the gas-phase protolysis WH3F3 + H2 → WH4F2 + HF / CCSD(T)//ωB97X-D3(BJ) (remark: the same calculation in ωB97M-V missed its lab check on transition metals' reaction enthalpies) / reaction enthalpy ΔHr (298 K): 108.3 kJ/mol
RhCl(PF3)2 + (CH3)3CNH2 → Rh((CH3)3CNH)(PF3)2 + HCl (protonolysis, gas phase) / r²SCAN-D4//ωB97X-D3(BJ) (remark: the same calculation in ωB97M-V missed its lab check on transition metals' reaction enthalpies) / reaction enthalpy ΔHr (298 K): 56.1 kJ/mol
gas-phase protolysis Ni(CH2CHCH2)Cp + PH3 → Ni(CH2CHCH2)(PH2) + CpH / CCSD(T)//ωB97X-D3(BJ) (remark: the same calculation in ωB97M-V missed its lab check on transition metals' reaction enthalpies; a large T1 diagnostic) / reaction enthalpy ΔHr (298 K): 165.9 kJ/mol
gas-phase formation of SiH2BrI and HI from SiH2I2 and HBr by protonolysis / r²SCAN-D4//ωB97X-D3(BJ) / reaction enthalpy ΔHr (298 K): -9.7 kJ/mol
gas-phase protolysis Ni(acac)2 + CH3CH(CH3)OH → Ni(CH3CH(CH3)O)(acac) + Hacac, Hacac: acetylacetone (enol), acac: acetylacetonate / PW6B95-D3(BJ)//ωB97X-D3(BJ) (remark: the same calculation in ωB97M-V missed its lab check on transition metals' reaction enthalpies; a ground state's spin is unsure) / reaction enthalpy ΔHr (298 K): 98.9 kJ/mol
gas-phase formation of Mo(NH2)2Cl3 and HCl from Mo(NH2)Cl4 and NH3 by protonolysis / ωB97M-V//ωB97X-D3(BJ) (remark: this method missed its lab check on transition metals' reaction enthalpies) / reaction enthalpy ΔHr (298 K): 10.3 kJ/mol / Gibbs free energy of the products relative to the reactants at 100 °C and 1 bar: 14.1 kJ/mol / Gibbs free energy of the products relative to the reactants at 200 °C and 1 bar: 14.6 kJ/mol / Gibbs free energy of the products relative to the reactants at 300 °C and 1 bar: 14.9 kJ/mol / Gibbs free energy of the products relative to the reactants at 400 °C and 1 bar: 15.0 kJ/mol
the gas-phase abstraction Ru(cymene)(chd) + OH → Ru(cyclo[C(CH(CH2)(CH3))CHCHC(CH3)CHCH])(chd) + H2O, chd: 1,3-cyclohexadiene, cymene: p-cymene / ωB97M-V//ωB97X-D3(BJ) (remark: this method missed its lab check on transition metals' reaction enthalpies) / reaction enthalpy ΔHr (298 K): -66.3 kJ/mol / Gibbs free energy of the products relative to the reactants at 100 °C and 1 bar: -71.8 kJ/mol / Gibbs free energy of the products relative to the reactants at 200 °C and 1 bar: -73.5 kJ/mol / Gibbs free energy of the products relative to the reactants at 300 °C and 1 bar: -75.2 kJ/mol / Gibbs free energy of the products relative to the reactants at 400 °C and 1 bar: -77.1 kJ/mol
gas-phase oxidative addition of PH3 to Ru(tmm)(CO)2 to give RuH(PH2)(tmm)(CO)2, tmm: trimethylenemethane / PBE0-D3(BJ)//ωB97X-D3(BJ) (remark: the same calculation in ωB97M-V missed its lab check on transition metals' reaction enthalpies; a species has a lower, rearranged form; a species is a high-lying triplet, not what would really form) / reaction enthalpy ΔHr (298 K): 71.3 kJ/mol
gas-phase protolysis Ti(N(CH3)2)3Cp + HI → Ti(N(CH3)2)3I + CpH / ωB97M-V//ωB97X-D3(BJ) (remark: this method missed its lab check on transition metals' reaction enthalpies) / reaction enthalpy ΔHr (298 K): -46.2 kJ/mol / Gibbs free energy of the products relative to the reactants at 100 °C and 1 bar: -58.8 kJ/mol / Gibbs free energy of the products relative to the reactants at 200 °C and 1 bar: -61.7 kJ/mol / Gibbs free energy of the products relative to the reactants at 300 °C and 1 bar: -64.3 kJ/mol / Gibbs free energy of the products relative to the reactants at 400 °C and 1 bar: -66.8 kJ/mol
ligand redistribution Pt(CH3)2(CO)2(g) + GeH4(g) → PtH(CH3)(CO)2(g) + GeH3CH3(g) / ωB97M-V//ωB97X-D3(BJ) (remark: not checked against measurements) / reaction enthalpy ΔHr (298 K): -30.3 kJ/mol / Gibbs free energy of the products relative to the reactants at 100 °C and 1 bar: -37.6 kJ/mol / Gibbs free energy of the products relative to the reactants at 200 °C and 1 bar: -39.8 kJ/mol / Gibbs free energy of the products relative to the reactants at 300 °C and 1 bar: -42.2 kJ/mol / Gibbs free energy of the products relative to the reactants at 400 °C and 1 bar: -44.5 kJ/mol
gas-phase formation of Sn(CH3)2F2 and CH4 from Sn(CH3)3F and HF by protonolysis / ωB97M-V//ωB97X-D3(BJ) / reaction enthalpy ΔHr (298 K): -89.5 kJ/mol / Gibbs free energy of the products relative to the reactants at 100 °C and 1 bar: -88.7 kJ/mol / Gibbs free energy of the products relative to the reactants at 200 °C and 1 bar: -88.4 kJ/mol / Gibbs free energy of the products relative to the reactants at 300 °C and 1 bar: -87.9 kJ/mol / Gibbs free energy of the products relative to the reactants at 400 °C and 1 bar: -87.3 kJ/mol
ligand redistribution W(CH3)6(g) + AlH3(g) → WH(CH3)5(g) + AlH2(CH3)(g) / CCSD(T)//ωB97X-D3(BJ) (remark: not checked against measurements) / reaction enthalpy ΔHr (298 K): -43.4 kJ/mol